Calculated properties

Y2IrSb in Amm2
functional: r2SCAN
Bader volume averaged over Y sites: 16.0 Å3
Bader volume averaged over Ir sites: 32.4 Å3
Bader volume averaged over Sb sites: 32.6 Å3

YZnGa in Imm2
functional: r2SCAN
average volume per atom: 20.1 Å^3/atom

Sr2Pt7 in R-3m
functional: r2SCAN
Bader volume averaged over Sr sites: 16.8 Å3
Bader volume averaged over Pt sites: 19.7 Å3

Sc2TiIr5B2 in P4/mbm
functional: r2SCAN
real part of the relative permittivity at 633 nm: 15
imaginary relative permittivity (2nk) at 633 nm: 22